Simulation summary

LiTaIr$_2$ in Fm$\bar{3}$m by r2SCAN → nearest-neighbour Li–Ir distance 2.65 Å, nearest-neighbour Ta–Ir distance 2.65 Å
C$_{12}$H$_{36}$Cl$_2$MoP$_4$ in I$\bar{4}$2m by r2SCAN+rVV10 → nearest-neighbour C–H distance 1.09 Å, nearest-neighbour C–P distance 1.83 Å, nearest-neighbour Mo–Cl distance 2.48 Å
MgMo$_2$Rh$_3$ in P4/mmm by r2SCAN → nearest-neighbour Mo–Rh distance 2.67 Å, nearest-neighbour Mg–Rh distance 2.73 Å
NaAgCoBr4 in I-4 by r2SCAN+U+rVV10 → nearest-neighbour Co–Br distance 2.44 Å, nearest-neighbour Ag–Br distance 2.69 Å, nearest-neighbour Na–Br distance 2.83 Å
CsDy2Ag3Te5 in Cmcm by r2SCAN+rVV10 → nearest-neighbour Ag–Te distance 2.76 Å, nearest-neighbour Dy–Te distance 3.06 Å, nearest-neighbour Cs–Te distance 3.77 Å
Au$_2$SnTe$_3$ in Imm2 by r2SCAN+rVV10 → nearest-neighbour Au–Te distance 2.68 Å, nearest-neighbour Sn–Te distance 2.79 Å
Ti4SnSbN2 in P-6m2 by r2SCAN → nearest-neighbour Ti–N distance 2.11 Å, nearest-neighbour Ti–Sb distance 2.86 Å, nearest-neighbour Ti–Sn distance 2.96 Å
Li$_3$Ba$_2$MgBi$_4$ in P$\bar{4}$m2 by r2SCAN+rVV10 → nearest-neighbour Li–Bi distance 2.77 Å, nearest-neighbour Mg–Bi distance 2.95 Å, nearest-neighbour Li–Ba distance 3.71 Å
Y$_4$Ir$_3$Ag in R$\bar{3}$m by r2SCAN → nearest-neighbour Y–Ir distance 2.92 Å, nearest-neighbour Y–Ag distance 3.02 Å
Y5Bi2Sb2 in Cmce by r2SCAN+rVV10 → nearest-neighbour Y–Sb distance 3.08 Å, nearest-neighbour Y–Bi distance 3.11 Å
UTb$_2$K$_2$S$_6$ in C2/m, monoclinic by r2SCAN+rVV10 → nearest-neighbour U–S distance 2.71 Å, nearest-neighbour Tb–S distance 2.75 Å, nearest-neighbour K–S distance 3.20 Å
C$_3$H$_6$BiI$_2$NS$_2$ in C2/c by r2SCAN+rVV10 → nearest-neighbour H–C distance 1.09 Å, nearest-neighbour N–C distance 1.32 Å, nearest-neighbour C–S distance 1.73 Å, nearest-neighbour Bi–S distance 2.66 Å, nearest-neighbour Bi–I distance 3.09 Å